gas-phase dissociative ionization e⁻ + Ru(allyl)(cod) → Ru(cod) + allyl⁺ + 2 e⁻, cod: 1,5-cyclooctadiene by PBE0-D3(BJ)//ωB97X-D3(BJ) (remark: not checked against measurements) -> thermodynamic energy threshold E_thr at 0 K 10.92 eV
the gas-phase dissociative ionization e⁻ + AlH3(thf) → AlH2(thf)⁺ + H + 2 e⁻, thf: tetrahydrofuran by CCSD(T)//ωB97X-D3(BJ) (remark: not checked against measurements) -> thermodynamic energy threshold E_thr at 0 K 8.71 eV
gas-phase dissociative electron attachment e⁻ + ZnCl(OtBu) → Zn(OtBu) + Cl⁻ by ωB97M-V//ωB97X-D3(BJ) (remark: not checked against measurements) -> thermodynamic energy threshold E_thr at 0 K 0.94 eV
gas-phase dissociative electron attachment e⁻ + i-C4H10 → iBu⁻ + H, parent molecule: isobutane by ωB97M-V//ωB97X-D3(BJ) (remark: not checked against measurements) -> thermodynamic energy threshold E_thr at 0 K 4.24 eV
the gas-phase dissociative ionization e⁻ + HfF(NMe2)3 → Hf(NMe2)3 + F⁺ + 2 e⁻ by ωB97M-V//ωB97X-D3(BJ) (remark: not checked against measurements) -> thermodynamic energy threshold E_thr at 0 K 24.57 eV
ZnH⁻ formation by dissociative electron capture in gaseous ZnH(vinyl) with loss of a C2H3 radical by B2GP-PLYP-D3(BJ)//ωB97X-D3(BJ) (remark: not checked against measurements) -> thermodynamic energy threshold E_thr at 0 K 2.73 eV
F⁺ fragment ion production via e⁻ + FeF(CO)4 → Fe(CO)4 + F⁺ + 2e⁻ in the gas phase by B2GP-PLYP-D3(BJ)//ωB97X-D3(BJ) (remark: not checked against measurements; a ground state's spin is unsure; spin-contaminated) -> thermodynamic energy threshold E_thr at 0 K 21.13 eV
electron-induced heterolytic cleavage MoO2F2 → MoO2F⁺ + F⁻ in the gas phase by CCSD(T)//ωB97X-D3(BJ) (remark: not checked against measurements; some of this molecule's thresholds have a large triples correction) -> thermodynamic energy threshold E_thr at 0 K 11.77 eV